According to PBEsol on r2SCAN+rVV10 geometries, ferroelectric orthorhombic (Pca2_1) Hf0.5Zr0.5O2(001) sandwiched between short-circuited Si-terminated CoSi2(001) electrodes (10 cation planes thick, ordered alloy, fluorite-type CoSi2 strained to fit the film, abrupt single-domain model, polarization counted from cubic fluorite) (remark: the same calculation in r2SCAN+rVV10 missed its lab check; the electrode is strained by up to 5.1%; includes any change in the interface's bonding) has an n-type SBH difference between polarization states (away from minus toward the electrode) of -0.03 eV. According to RPBE on r2SCAN+rVV10 geometries, a shorted capacitor of polar (Pca21) Hf0.5Zr0.5O2 (001) between Mo(110) electrodes (8 cation planes thick, ordered alloy, bcc Mo strained to fit the film, abrupt single-domain model, polarization counted from cubic fluorite, with Nb in place of the metal of the electrode's first plane at its top interface, at the top electrode) (remark: the same calculation in r2SCAN+rVV10 missed its lab check; includes any change in the interface's bonding) has an n-type SBH difference between polarization states (away from minus toward the electrode) of -0.15 eV. According to PBEsol with a finer k-mesh on r2SCAN+rVV10 geometries, a ferroelectric Pca2_1 Hf0.5Zr0.5O2(001) film sandwiched between Ti-terminated TiN(111) electrodes under short-circuit conditions (8 cation planes thick, ordered alloy, rock-salt TiN strained to fit the film, abrupt single-domain model, polarization counted from cubic fluorite, with Ta in place of all the outermost cations and 1/2 O added for each outermost cation at its top interface, at the top electrode) (remark: the same calculation in r2SCAN+rVV10 missed its lab check; includes any change in the interface's bonding) has an n-type SBH difference between polarization states (away from minus toward the electrode) of 0.15 eV. At the TASK on r2SCAN+rVV10 geometries level, a ferroelectric Pca2_1 HfO2(001) film sandwiched between Mo(110) electrodes under short-circuit conditions (8 cation planes thick, bcc Mo strained to fit the film, abrupt single-domain model, polarization counted from cubic fluorite, with 1/2 N added for each outermost cation at its top interface, at the bottom electrode) (remark: the same calculation in r2SCAN+rVV10 missed its lab check; includes any change in the interface's bonding) shows an n-type SBH difference between polarization states (away from minus toward the electrode) of -0.51 eV. At the PBEsol on r2SCAN+rVV10 geometries level, a short-circuited Mo(110)/wurtzite Al0.67Sc0.33N(0001)/Mo(110) capacitor (8 cation planes thick, ordered alloy with zigzag chains of the rarer cation, bcc Mo strained to fit the film, abrupt single-domain model, with Al in place of the metal of the electrode's first plane at its top interface, at the bottom electrode) (remark: the same calculation in r2SCAN+rVV10 missed its lab check; an electrode reconstructed; includes any change in the interface's bonding) shows an n-type SBH difference between polarization states (away from minus toward the electrode) of -0.39 eV. According to r2SCAN+rVV10, a short-circuited TiN(111)/Al0.67Sc0.33N(0001)/TiN(111) capacitor with a wurtzite film and Ti-terminated electrodes (8 cation planes thick, ordered alloy with zigzag chains of the rarer cation, rock-salt TiN strained to fit the film, abrupt single-domain model, with Pt in place of the metal of the electrode's first plane at its top interface, at the bottom electrode) (remark: this method missed its lab check; the electrode is strained by up to 5.6%; an electrode reconstructed; includes any change in the interface's bonding) has an n-type SBH difference between polarization states (away from minus toward the electrode) of -1.04 eV and a screening length λ_eff of -0.041 Å. According to r2SCAN+rVV10, a ferroelectric Pca2_1 Hf0.5Zr0.5O2(001) film sandwiched between W(110) electrodes under short-circuit conditions (8 cation planes thick, ordered alloy, bcc W strained to fit the film, abrupt single-domain model, polarization counted from cubic fluorite, with Sr in place of all the outermost cations and 1 O removed for each outermost cation at its top interface, at the top electrode) (remark: this method missed its lab check; includes any change in the interface's bonding) has an n-type SBH difference between polarization states (away from minus toward the electrode) of -1.53 eV and a screening length λ_eff of -0.102 Å. At the PBEsol on r2SCAN+rVV10 geometries level, a shorted capacitor of polar (Pca21) ZrO2 (001) between Ti-ended TiN(111) electrodes (8 cation planes thick, rock-salt TiN strained to fit the film, abrupt single-domain model, polarization counted from cubic fluorite, with 1/2 O removed and 1/2 N added for each outermost cation at its top interface, at the top electrode) (remark: the same calculation in r2SCAN+rVV10 missed its lab check; a band edge is near the Fermi level in r2SCAN+rVV10, so carriers may spill into the film; electrons in the film probably pin an interface's barrier; includes any change in the interface's bonding) shows an n-type SBH difference between polarization states (away from minus toward the electrode) of 0.62 eV. At the r2SCAN+rVV10 level, a ferroelectric Pca2_1 Hf0.5Zr0.5O2(111) film sandwiched between Ru(0001) electrodes under short-circuit conditions (6 cation planes thick, ordered alloy, hcp Ru strained to fit the film, abrupt single-domain model, polarization counted from cubic fluorite, with Zr in place of all the outermost cations at its top interface, at the top electrode) (remark: this method missed its lab check; includes any change in the interface's bonding) shows an n-type SBH difference between polarization states (away from minus toward the electrode) of -0.28 eV and a screening length λ_eff of -0.034 Å.